PBEsol ΔSCF on r2SCAN+rVV10 geometries run on clean C54-TiSi₂(001), surface Si atom (bonded to 2 Si and 3 Ti, and to 2 Si of the adsorbate; 0.1 Å below the adsorbate-free surface's top heavy atom) beside reacted Si2Cl6 (split into Cl2Si2 (on Si and Ti), 3 × Cl (on Ti) and Cl (on Si and Ti)), coverage 0.64 per nm² (remark: its lab check passed, but had no case like this; the thin slab distorts; the surface is metastable, as it has a lower form; other products may be lower) finished: core-level Si 2p3/2 binding energy (from the Fermi level, calibrated to one measured line) = 99.52 eV, core-level Si 2p3/2 binding-energy shift (relative to the substrate's own line) = 0.36 eV